Simulation summary

Q: What does HSE06+D3 give for a nanosheet of GaSF (Pnnm, #58) (3 layers)?
A: The ionization potential is 9.45 eV.

Task: estimate the rVV10 result for a nanosheet of Sn2O3 (tin sesquioxide) (R-3, #148) (1 layer).
Answer: ionization potential 5.66 eV

Q: What does rev-vdW-DF2 give for a sheet of HfZr2S6 (P-31m) (2 layers)?
A: The ionization potential is 6.53 eV.

Q: What does v2-sregTM give for a sheet of ScInSnF6 (P3) (1 layer) (remark: doubtful)?
A: The ionization potential is 7.55 eV.

Q: What does HSE06 give for Cd substituting for In (site 3 of 6) in a sheet of In6Ga2TeSe7 (1 in 12) (remark: doubtful)?
A: The ionization potential is 6.20 eV.

Q: What does r2SCAN+rVV10+SOC give for the (11-20) surface of Pb2STe (R3m) (6.4 Å film)?
A: The ionization potential is 4.84 eV.

Task: estimate the r2SCAN result for a neutral Tl-on-I antisite in a sheet of AcTlI (24-atom cell).
Answer: ionization potential 3.92 eV

Q: What does r2SCAN give for the (110) surface of Sn2GeSi (I-42d) (8.6 Å film, hydrogen-capped)?
A: The ionization potential is 4.66 eV.

Q: What does MS1 give for a sheet of AsP (P21/m) (3 layers)?
A: The ionization potential is 5.21 eV.

Task: estimate the PBEsol result for the Cs2PbF6(11-20) surface (P-3m1, #164) (12.8 Å film).
Answer: ionization potential 8.12 eV

Q: What does HSE06 give for a (001) slab of PbSeO4 (lead selenate) (P21/c, #14) (10.5 Å film)?
A: The ionization potential is 8.53 eV.

Q: What does HSE06 give for the BiAlO3(100) surface (Pnma, #62) (8.1 Å film)?
A: The ionization potential is 6.19 eV.

Task: estimate the LDA result for the Ba2MgB2S6(100) surface (C2/m, #12) (14.9 Å film).
Answer: ionization potential 4.43 eV

Experiment gives TiO2 (phase not stated) an ionisation energy of 7.3 eV.
Task: estimate the r2SCAN result for the (010) surface of brookite TiO2 (Pbca) (13.8 Å film).
Answer: ionization potential 8.12 eV

Task: estimate the optPBE-vdW result for a nanosheet of SiTe (silicon monotelluride) (Cmc21, #36) (3 layers).
Answer: ionization potential 4.68 eV

Task: estimate the r2SCAN+SOC result for the Ca2HfO4(100) surface (Pbam, #55) (14.2 Å film).
Answer: ionization potential 5.87 eV